* amorphous SiO2 with 4.1 Si-CH3 per nm², C atom (in C3H6O2; bonded to 2 H and 2 C) of reacted EtCOOH (turned into C4H9O2 (with CH3 from the slab, on Si)), coverage 0.69 per nm²: r²SCAN on r²SCAN+rVV10 geometries (remark: one small patch, and a learned potential made the glass; other products may be lower) Bader atomic charge q(C) in the electronic ground state 0.03 e, Bader atomic charge q(C) in the core-hole final state, hole charge counted -1.06 e, core-hole-induced increase in the adsorbate's Bader electron count (overestimates CT) 0.22
* hydroxylated monoclinic HfO2(-111), with 2.3 terminal OH and 2.3 bridging OH per nm², C atom (bonded to 2 H, O and C) of intact adsorbed EtOH, coverage 0.76 per nm²: r²SCAN on r²SCAN+rVV10 geometries Bader atomic charge q(C) in the electronic ground state 0.48 e, Bader atomic charge q(C) in the core-hole final state, hole charge counted -0.60 e, core-hole-induced increase in the adsorbate's Bader electron count (overestimates CT) 0.13
* (2×2)-O_hcp/Ru(0001) at θ_O = 0.25, C atom (bonded to 3 H and Si; C-Si 1.86 Å; one of 2 alike) of intact adsorbed SiMe3(NMe2), θ = 0.99 nm⁻²: r²SCAN on r²SCAN+rVV10 geometries (remark: the hole is probably overscreened in this small cell) Bader atomic charge q(C) in the core-hole final state, hole charge counted -1.39 e, core-hole-induced increase in the adsorbate's Bader electron count (overestimates CT) 0.32
* amorphous Al2O3 with a surface OH density of 7.2 nm⁻², C atom (bonded to 2 H and 2 C; one of 2 alike) of intact adsorbed trimethyl(pyrrolidino)silane, θ = 0.90 nm⁻²: r²SCAN on r²SCAN+rVV10 geometries (remark: one small patch, and a learned potential made the glass; the surface is metastable, as it has a lower form; a bond of the surface opens) Bader atomic charge q(C) in the electronic ground state 0.01 e, Bader atomic charge q(C) in the core-hole final state, hole charge counted -1.07 e, core-hole-induced increase in the adsorbate's Bader electron count (overestimates CT) 0.08
* clean Si(100)-p(2×2) with buckled dimers, C atom (bonded to 3 H and N; one of 8 alike) of intact adsorbed Sn(NMe2)4, θ = 0.85 nm⁻²: r²SCAN on r²SCAN+rVV10 geometries (remark: at best metastable, as a reacted form is lower) Bader atomic charge q(C) in the electronic ground state 0.36 e, Bader atomic charge q(C) in the core-hole final state, hole charge counted -0.75 e, core-hole-induced increase in the adsorbate's Bader electron count (overestimates CT) 0.17, initial-state ΔBE(C 1s) range across like atoms (max − min) 0.59 eV